rock-salt zirconium(IV) carbide (001), film 11.8 angstroms in thickness | DFT-PBE | specific surface energy: 1.6 J m-2 [experiment: ZrC (Fm-3m): mean surface energy = 0.9 J/m²]